Calculated properties

Compound  Symmetry  Case  Method  Remark  r²SCAN+rVV10 κl,avg at room temperature [W/mK]  κ_lat along the lowest-conductivity axis (T = 300 K, BTE, r²SCAN) [W/mK]  Ratio of κL in the most conductive direction to that in the least conductive at room temperature (Boltzmann transport, r²SCAN)
CaGd2Te4  C2/m  temperature: 300  Boltzmann equation in r²SCAN+rVV10  without scattering by spins  2.86  1.93  2.08